{"compound": "Sc4RuZn", "space_group": "P4/mmm", "method": "r2SCAN+D3(BJ)", "formation energy from the elements [eV atom⁻¹]": -0.38}
{"compound": "Pt3HfS8", "space_group": "C2/m", "system": "isolated sheet, 1 layer", "method": "LDA", "valence band maximum below the vacuum level [eV]": 6.36}
{"compound": "Au8Pd8PtRuBa6", "space_group": "P2", "method": "HSE06", "V/N [Å³/atom]": 21.5}
{"compound": "GaAl3As2Sb2", "space_group": "P3m1", "system": "Hg substituting for Ga, 1 in 4", "method": "HSE06", "remark": "doubtful: it includes the strain energy of another functional's geometry", "substitutional energy [eV]": 1.25}